According to rev-vdW-DF2 on r²SCAN+rVV10 geometries, one N2 molecule in amorphous SiO2 of low density (at one cell's bottleneck, in a ring of 8 Si and 8 O atoms, centred 2.37 Å from the nearest atom of the undisturbed glass, closest contact N to O 2.64 Å) (remark: not checked against measurements; the glass is a bond-switching model) has a permeation activation energy E$_P$ (maximum along the most favorable pathway through the glass, measured from the free gas) of 0.59 eV and a diffusion activation energy E$_D$ (maximum along the most favourable pathway through the glass, measured from the most stable site) of 0.79 eV.

According to rev-vdW-DF2 on r²SCAN+rVV10 geometries, one CO molecule in porous organosilicate glass (SiCOH) with two methyl groups to three Si (modelled as Si27C18O45H54) (at one cell's bottleneck, centred 3.03 Å from the nearest atom of the undisturbed glass, closest contact O to H 2.97 Å) (remark: not checked against measurements; the glass is a bond-switching model; the gas only turns or shifts at the saddle; the top is approximate, as no saddle converged) has a permeation activation energy E$_P$ (maximum along the most favorable pathway through the glass, measured from the free gas) of -0.12 eV and a diffusion activation energy E$_D$ (maximum along the most favourable pathway through the glass, measured from the most stable site) of 0.08 eV.